Computed values

| Crystal | Space group | Functional | Remark | Result | experiment |
|---|---|---|---|---|---|
| SC16 GaAs | Pa-3 | r2SCAN50 | - | computed largest E_g near the Fermi energy 1.875 eV; computed E_gap (HOMO-LUMO) 1.875 eV | GaAs (cubic, F-43m): band gap 1.35 eV |
| Sr4Au6AlGa | #42 | HSE06 | doubtful: the cell and its end members may not have kept one structure | enthalpy of mixing ΔH_mix from the Pmm2 end members Sr2Au3Ga and Sr2Au3Al -0.479 meV per atom | - |